Calculated properties

| crystal | space group | theory | remark | result |
|---|---|---|---|---|
| Sr5Mo2N7 | P-1 | r²SCAN with spin–orbit coupling | The undoped crystal's own electrons and holes change the coefficient by 10 μV/K or more up to 10¹⁸ per cm³ at 900 K, and the second set's often at heavier doping and lower temperature too. Those values hang on the gap, and on giving electrons and holes the same relaxation time. r2SCAN usually makes a gap too narrow. HSE06 gives these bands a gap of 2.09 eV; The holes are so heavy that they may hop rather than move in bands, which the calculation assumes | relaxation-time-normalized electrical conductivity of the undoped crystal along its most conductive axis at 900 K 0.0012 ×10¹⁸ per Ω m s; undoped σ/τ along the second-best conducting axis at 900 K 0.0011 ×10¹⁸ per Ω m s; smallest eigenvalue of the σ/τ tensor at zero doping and 900 K 0.00061 ×10¹⁸ per Ω m s |
| Ga2SiO4F2 | Pnma | r²SCAN | - | highest infrared-active longitudinal optical mode frequency 999 cm⁻¹ |